hafnium(III) chloride (HfCl3) (P6_3/mcm); r2SCAN+rVV10; 450 nm reflectance 9 %; 550 nm reflectance 35 %; 633 nm reflectance 37 %; 650 nm reflectance 37 %
LaRhSn5 (P4/mmm); r2SCAN; electric field gradient V_zz at La 3.26 ×10²¹ V/m²; La-site field-gradient asymmetry parameter 0.00; modulus of the lanthanum nuclear quadrupole coupling e²Qq/h 16.2 MHz; highest zero-field quadrupole resonance frequency of the La nuclei 3.48 MHz
CaY3Rh8 (R3m); r2SCAN; electric field gradient V_zz at Ca -0.03 ×10²¹ V/m²
SrYAgBr6 (P-31c); r2SCAN+rVV10; electron density-of-states effective mass 6.4 m_0; N_C (300 K) 4e+20 cm⁻³; E_CB2 − E_CB1 0.00 eV; m_h* 8.0 m_0; hole density-of-states effective mass 7.5 m_0; N_V (300 K) 5.1e+20 cm⁻³
YScCu2Si2 (P-3m1); r2SCAN; lightness in the CIE L*a*b* color space 75; a* coordinate in CIELAB color space 4; CIELAB b* 14; chroma C* 14
Y2TaMnSi2 (P-4m2); r2SCAN; resistivity × MFP, worst axis 33.7 ×10⁻¹⁶ Ω m²; transport spin polarization 8 %
Zr3InN (Cmcm); r2SCAN; elastic constant C11 260 GPa; elastic constant C12 89.5 GPa; elastic constant C13 98.4 GPa; elastic constant C22 174 GPa; elastic constant C23 94.0 GPa; elastic constant C33 233 GPa
NbNi4Pd (F-43m); r2SCAN; plasma energy ħω_p 3.23 eV; Fermi velocity v_F (rms) 3.07 ×10⁵ m/s; product of electrical resistivity ρ and carrier mean free path λ 15.4 ×10⁻¹⁶ Ω m²; transport spin polarization -40 %
Hf3Co2Si3 (Cmcm); r2SCAN; elastic constant C11 292 GPa; elastic constant C12 142 GPa; elastic constant C13 92.3 GPa; elastic constant C22 303 GPa; elastic constant C23 92.1 GPa; elastic constant C33 351 GPa
Mg5Ni9P7 (P-6); r2SCAN; N_3d(E_F) of Ni in states/(eV·Ni atom) 0.68; N_3p(E_F) of P in states/(eV·P atom) 0.44
HfCoBC (P4/nmm); r2SCAN; mean Bader charge on hafnium atoms 2.10 e; mean Bader charge on cobalt atoms -0.16 e; mean Bader charge on boron atoms 0.30 e; mean Bader charge on carbon atoms -2.24 e
Na2Mn2S3 (C2/c); r2SCAN; theoretical smallest direct gap 2.48 eV